DFT results

With PBEsol, we obtain for S diffusing along the Cu(111)/TiN(111) CSL interface (N termination) (surface cell ratio 4:3, misorientation 30°, ε1 = -2.4% and ε2 = -2.4% in TiN) (remark: the same calculation in r2SCAN missed its lab check; an idealized interface) a diffusion barrier of the S_CuV_Cu pair along [-101] of 0.88 eV and a diffusion barrier of the S_CuV_Cu pair along [1-21] of 0.88 eV.